Calculated properties

Calculations on Cr2FeAs12 (P21/c) with PBE yield a magnetic moment per atom of 0.28 Bohr magnetons per atom.
Calculations on D03 Fe3Ga (Fm-3m) with PBEsol yield a magnetic moment per atom of 1.49 Bohr magnetons per atom.
Calculations on a sheet of MnGaAlTe4 with PBE yield a magnetic moment per atom of 0.64 Bohr magnetons per atom.
With r2SCAN+rVV10, we obtain for bismuth ferrite (R3m) a magnetic moment per atom of 0.00 Bohr magnetons per atom. Experiment gives BiFeO3 (perovskite) a saturation moment per atom of 0.01 μB (in a saturating field, 5 K, weak ferromagnetism of canted antiferromagnet, epitaxial film, SQUID magnetometry).
Calculations on Cd3MnAs2I2 (P3m1) (+2% uniaxial strain along [1-100]) with PBE yield a magnetic moment per atom of 0.62 Bohr magnetons per atom.
With PBE, we obtain for FeRu3PtNi3 (P-4m2) a magnetic moment per atom of 0.35 Bohr magnetons per atom.
Calculations on MnFe2Ni3 (C2/m) (-1.5% biaxial strain in the (100) plane) with BLYP yield a magnetic moment per atom of 1.52 Bohr magnetons per atom.
Calculations on ThFe2H2 (P6/mmm) with r2SCAN+rVV10 yield a magnetic moment per atom of 0.87 Bohr magnetons per atom.